DFT-PBEsol predicts that the band of the C-H stretch of CH3 bonded to two Si (the highest in wavenumber of 3 such; one mode per cell) at the reacting site after the step SiMe3(NMe2) → SiMe3* + NMe2* on bare β-Si3N4(0001) (1.5 nm² cell) (remark: not checked against measurements; the product may have lower forms) has a surface-normal component of the infrared intensity per cell of 0.9 km/mol.
DFT-PBEsol predicts that the band of the up-and-down vibration of H bonded to three Mo (mixed with the in-plane vibration of H bonded to three Mo; the higher in wavenumber of 2 such; one mode per cell) at the reacting site after the step SiH3* → SiH2* + H* (earlier: SiH4 dissociates at its bond to H) on bare Mo(110) (1.1 nm² cell) (remark: not checked against measurements; the product may have lower forms) has a surface-normal component of the infrared intensity per cell of 0.2 km/mol.
DFT-PBEsol gives the band of the symmetric Si-C stretch of CH3 bonded to Si (mixed with the symmetric Si-O stretch of O bonded to two Si; one mode per cell) at the reacting site before the step O-SiMe3* + [AlMe2(OiPr)]2 → O-Al2Me3(OiPr)2* + SiMe4 (earlier: SiMe3(NMe2) binds at O-H and loses NMe2 as HNMe2) on α-cristobalite SiO2(101) with 4.9 single silanols per nm² (1.6 nm² cell) (remark: not checked against measurements; less sure, as it couples to atoms that were held; rough, from few k-points) a per-cell infrared absorption intensity summed over x and y in the surface plane of 1.1 km/mol.
r2SCAN+rVV10 gives the band of the antisymmetric deformation of CH3 bonded to Al (2 modes per cell) at the reacting site before the step Cl* + AlMe2* → AlMe2Cl (earlier: AlMe2Cl monomer dissociates at its bond to Cl) on clean Ir(111) surface (1.0 nm² cell) (remark: not checked against measurements) a surface-normal component of the infrared intensity per cell of 0.1 km/mol.
DFT-PBEsol predicts that the band of the bend of CH bonded to two C and Pt (mixed with the C-C stretch of CH bonded to two C and Pt; the highest in wavenumber of 7 such; one mode per cell) at the reacting site after the step Pt(MeCp)Me3 → Pt(MeCp)Me2* + Me* on Ru(0001), with a quarter layer of O in hcp hollows (2×2) (1.0 nm² cell) (remark: not checked against measurements; the product may have lower forms) has a surface-normal component of the infrared intensity per cell of 0.0 km/mol.
DFT-PBEsol predicts that the band of the rock of CH3 bonded to C (mixed with the C-C stretch of CH3 bonded to C; the higher in wavenumber of 2 such; 2 modes per cell) at the reacting site after the step N-H* + Hf(NEtMe)4 → N-Hf(NEtMe)3* + HNEtMe on silicon (100)-(2×1) surface with one NH$_2$ group and one hydrogen atom per dimer and the groups lined up on one side of the row (1.2 nm² cell) (remark: not checked against measurements; the product may have lower forms; rough, from few k-points) has a per-cell infrared absorption intensity summed over x and y in the surface plane of 7.7 km/mol.
DFT-PBEsol predicts that the band of the bend of OH bonded to two Hf (the 3rd highest in wavenumber of 3 such; 2 modes per cell) at the reacting site after the step N-H* + MoO2Cl2 → N-MoO2Cl* + HCl on aminated monoclinic HfO$_2$(001) covered with bridging NH$_2$ (3.8 per nm²) and bridging OH (3.8 per nm²) (1.1 nm² cell) (remark: not checked against measurements; the product may have lower forms; rough, from few k-points) has a per-cell infrared absorption intensity summed over x and y in the surface plane of 280 km/mol.
r2SCAN+rVV10 gives the band of the rock of PH2 bonded to Ge (one mode per cell) at the reacting site after the step PH3(g) → PH2* + H* (at the two atoms of one dimer (bare Ge and bare Ge)) on clean (2 × 1) Ge(001) surface (2.6 nm² cell) (remark: not checked against measurements; the product may have lower forms) a surface-normal component of the infrared intensity per cell of 1.4 km/mol.
DFT-PBEsol gives the band of the rock of CH3 bonded to Si (the 3rd highest in wavenumber of 3 such; one mode per cell) at the reacting site after the step O-H* + O-SiMe2(NMe2)* → (O)2SiMe2* + HNMe2 (earlier: SiMe2(NMe2)2 binds at O-H and loses NMe2 as HNMe2) on hydroxylated α-Al$_2$O$_3$(0001) surface with 15.3 bridging OH groups per nm² (1.4 nm² cell) (remark: not checked against measurements; the product may have lower forms; rough, from few k-points) a per-cell infrared absorption intensity summed over x and y in the surface plane of 2.7 km/mol.
rev-vdW-DF2 gives the band of the antisymmetric N-H stretch of hydrogen-bonded NH2 bonded to Al and Hf (one mode per cell) at the reacting site after the step N-H* + N-Hf(NH2)3* → (N)2Hf(NH2)2* + NH3 (earlier: HfCl4 binds at N-H and loses Cl as HCl, then NH3 replaces the grafted group's Cl with NH2, releasing HCl (three times)) on NH$_2$/H-terminated AlN(10$\bar{1}$0) (one NH$_2$ on each surface Al, one H on each surface N) (0.9 nm² cell) (remark: not checked against measurements; the product may have lower forms) a surface-normal component of the infrared intensity per cell of 0.3 km/mol.
rev-vdW-DF2 predicts that the band of the bend of OH bonded to two Zn (mixed with the bend of OH bonded to Ga and In; the lower in wavenumber of 2 such; one mode per cell) at the reacting site after the step O-H* + O-WF5* → (O)2WF4* + HF (earlier: WF6 binds at O-H and loses F as HF) on amorphous InGaZnO$_4$ surface model (OH coverage = 6.9 nm⁻²) (1.2 nm² cell) (remark: not checked against measurements; one small patch, and a learned potential made the glass; the product may have lower forms) has a surface-normal component of the infrared intensity per cell of 0.0 km/mol.
rev-vdW-DF2 predicts that the band of the S-H stretch of weakly hydrogen-bonded SH bonded to three Zn (one mode per cell) at the reacting site before the step S-H* + HfCl4 → S-HfCl3* + HCl on ZnS(110) (B3 structure) with a partially dissociated H$_2$S layer (1:1 with surface Zn, one-third present as SH + H) (1.2 nm² cell) (remark: not checked against measurements) has a surface-normal component of the infrared intensity per cell of 4.1 km/mol.